Calculated properties

crystal & system & functional & remark & core-level Zn 2p3/2 binding energy (from the vacuum level of the adsorbate-free surface, calibrated to one measured line) [eV] \\
\hline
hydroxylated (0001) slab of wurtzite ZnO (bridging OH: 5.6 nm⁻²) & surface Zn atom (bonded to 4 O; 1.3 Å below the adsorbate-free surface's top heavy atom) beside intact adsorbed SiH4, coverage 0.92 per nm² & HSE06 ΔSCF on r²SCAN+rVV10 geometries & its lab check passed, but had no case like this; the slab has an unscreened polarization field; the slab's own field lowers the top's lines by roughly 0.2 eV against the substrate's; its calibration, in a metal, may not carry over; at best metastable, as a reacted form is lower; a bond of the surface opens & 1024.52 \\